Calculated properties

DFT (PBE) gives an Al dopant on a Sn site (Al_Sn) in ordered Sn₀.₁Ge₀.₁Si₀.₈ (#160) (1 of 4 replaced) a unit cell dimension a of 3.944 Å, a lattice constant c of 48.84 Å, a mean dopant–neighbour distance over the 4 closest atoms of 2.433 Å and a change in cell volume per atom of -1.123 %.